Calculated properties

Task: estimate the DFT-LDA result for a 2D sheet of S2Ta.
Answer: WF 6.19 eV

Q: What does DFT-LDA give for tetragonal AgAuPd4Sn2 [P4/nmm] (periodic 2/2 multilayer) (remark: doubtful: it includes the strain energy of another functional's geometry)?
A: The E_form is -0.37 eV per atom.

Task: estimate the SOGGA result for MAX-phase GaNTi2.
Answer: atomic volume 12.6 Å^3/atom

Task: estimate the MACE-MPA-0 (machine-learned potential) result for rhombohedral ordered Hf2CTe0.5Se0.5 [R3m] (periodic 2/2 multilayer).
Answer: E_form -1.02 eV per atom

Task: estimate the DFT (PBEsol) result for monoclinic Eu2FHLi2Te2 [P21/m] (periodic 2/2 multilayer).
Answer: E_form -1.66 eV per atom

Task: estimate the rev-vdW-DF2 result for a 2D sheet of ordered AgBr0.5I0.5 (180°-twisted bilayer, I-on-Br stacking) (remark: doubtful).
Answer: VBM depth below vacuum 6.22 eV

Q: What does rSCAN give for cubic AlCu [Pm-3m]?
A: The calculated band gap Eg is 0.00 eV.
Experimentally, AlCu (body-centered orthorhombic) has a band gap of 0 eV (metallic, no gap).

Q: What does HSE06 hybrid DFT give for AgCuAlGaSe2Te2 [P2] (2 + 2 superlattice)?
A: The atomic volume is 26.3 Å^3/atom.

Task: estimate the r²SCAN+D3(BJ)-ATM result for rhombohedral Hf3Nb3Sn2 [R32] (periodic 1/1 multilayer).
Answer: E_form -0.23 eV per atom

Task: estimate the r2SCAN meta-GGA result for monoclinic NiSi4Ti2Zr [Pm].
Answer: E_form -0.56 eV per atom

Task: estimate the r2SCAN meta-GGA result for trigonal AuGeLa2SiZn [P3m1] (periodic 2/2 multilayer).
Answer: calculated band gap Eg 0.00 eV

Q: What does MACE-MPA-0 (machine-learned potential) give for tetragonal Au2MgTa [P4/mmm]?
A: The E_form is -0.27 eV per atom.

Q: What does rSCAN give for tetragonal Fe2GePdPtSi [P4mm] (periodic 1/1 multilayer)?
A: The electronic density of states near the Fermi level (within about 0.4 eV) is 0.524 states/eV per atom, the spin polarization P close to the Fermi level is -65.85 % and the maximum atom-resolved spin moment is 2.198 μ_B.

Task: estimate the PET-MAD-S 1.6 (machine-learned potential) result for orthorhombic PdPtV [Pmmn] (periodic 2/2 multilayer).
Answer: bulk modulus K 203 GPa

Task: estimate the MACE-MPA-0 (machine-learned potential) result for monoclinic ordered Hf0.5Ti0.5Ag [P21/m] (periodic 2/2 multilayer) (remark: doubtful: it relaxed to a cell whose proportions differ from the given one's by over 8%).
Answer: bulk modulus K 105 GPa

Q: What does DFT (PBEsol) give for NaLiB2C2 [P-6m2] (2 + 2 superlattice)?
A: The hole conductivity effective mass (directional harmonic mean) is 0.589 mₑ, the arithmetic mean of the Voigt and Reuss shear moduli is 123.4 GPa, the modulus of elasticity (Hill average) is 289.7 GPa, the Poisson's ratio from the Hill-averaged bulk and shear moduli is 0.173, the polycrystalline longitudinal elastic wave velocity vl is 11.25 km s⁻¹ and the transverse wave speed cT in a polycrystalline solid is 7.073 km s⁻¹.

Q: What does DFT (PBEsol) give for tetragonal RhTi4Zn [P4/mmm] (periodic 1/1 multilayer)?
A: The electronic density of states near the Fermi level (within about 0.4 eV) is 0.728 states/eV per atom.

Task: estimate the HSE06 hybrid DFT result for tetragonal CaGeMgN4Si [I-4] (periodic 1/1 multilayer).
Answer: conduction-band effective mass 0.30 mₑ

Q: What does HSE06 hybrid DFT give for tetragonal ordered Mg0.5Zn0.5SnSb2 [I-4] (periodic 1/1 multilayer)?
A: The atomic volume is 33.2 Å^3/atom.

Q: What does HSE06 hybrid DFT give for hexagonal PbSnTe2 [P-6m2] (periodic 4/4 multilayer)?
A: The calculated band gap Eg is 0.00 eV.

Task: estimate the DFT-LDA result for Fe2NiGa [F-43m].
Answer: electronic density of states near the Fermi level (within about 0.4 eV) 0.808 states/eV per atom, spin polarization P close to the Fermi level -30.10 %, maximum atom-resolved spin moment 2.434 μ_B, magneto-crystalline anisotropy energy per atom (positive values indicate an easy axis) 0.000 meV per atom, magnetocrystalline anisotropy energy density (positive for an easy axis) 0.000 MJ/m³ and element-resolved orbital moment for the most magnetic element 0.056 μ_B

Q: What does HSE06 hybrid DFT give for tetragonal LiMg2Y [P4/mmm] (periodic 1/1 multilayer)?
A: The atomic volume is 24.4 Å^3/atom.

Q: What does MACE-MPA-0 (machine-learned potential) give for Zr3Ti3CN2 [P-31m] (2 + 2 superlattice)?
A: The arithmetic mean of the Voigt and Reuss shear moduli is 57.79 GPa, the modulus of elasticity (Hill average) is 153.2 GPa, the elastic tensor component C11 is 284.6 GPa, the elastic tensor component C12 is 84.55 GPa, the elastic tensor component C13 is 86.50 GPa and the elastic tensor component C33 is 236.5 GPa.

Task: estimate the DFT (PBEsol) result for tetragonal AuCuGaLaSn [P4/nmm] (periodic 1/1 multilayer).
Answer: electronic density of states near the Fermi level (within about 0.4 eV) 0.489 states/eV per atom